Computed values

Task: estimate the DFT-HSE06 result for the scandium–titanium complex (ScMg–TiMg) in B1 MgO (charge +1, spin 1, about C2v symmetry, nucleus: Ti with 6 O at 2.13 to 2.16 Å, part of the defect and with the most spin) (remark: transition-metal guests' couplings missed their lab check; the orbital term is left out, and may be large).
Answer: axial component of the ⁴⁷Ti hyperfine tensor, (A∥ − a_iso)/2 -5.86 MHz